Computed values

the reaction CH3CH2OH* + I* → CH3CH2O* + HI* on Mo(110) / harmonic transition-state theory on optB88-vdW//rev-vdW-DF2 (remark: the same calculation in rev-vdW-DF2 missed its lab check on barriers) / log10 of the forward rate constant in s⁻¹ at 200 °C, per site at unit coverages: 1.7 / log10 of the forward rate constant in s⁻¹ at 300 °C, per site at unit coverages: 3.6 / log10 of the forward rate constant in s⁻¹ at 400 °C, per site at unit coverages: 5.0 / log10 of the reverse rate coefficient in s⁻¹ per surface site at 300 °C, for unit coverages of the reacting species: 9.5
CHCO(ads) → CHC(ads) + O(ads) on Ru(0001) at an O precoverage of 11.8 nm⁻², surface cell area 1.02 nm² / harmonic transition-state theory on optB88-vdW//rev-vdW-DF2 (remark: the same calculation in rev-vdW-DF2 missed its lab check on clean surfaces' barriers; an adsorbed state may be short-lived) / log10(k_f/s⁻¹) at 200 °C: -15.4 / log10(k_f/s⁻¹) at 300 °C: -10.7 / log10(k_f/s⁻¹) at 400 °C: -7.3
CHCHO* dissociation to CHCO* + H* at the (211) surface of rhodium / harmonic transition-state theory on optB88-vdW//rev-vdW-DF2 (remark: the same calculation in rev-vdW-DF2 missed its lab check on barriers) / log10(k_f/s⁻¹) at 200 °C: 4.3 / log10(k_f/s⁻¹) at 300 °C: 5.9 / log10(k_f/s⁻¹) at 400 °C: 6.9 / log10 of the reverse rate coefficient in s⁻¹ per surface site at 300 °C, for unit coverages of the reacting species: 0.6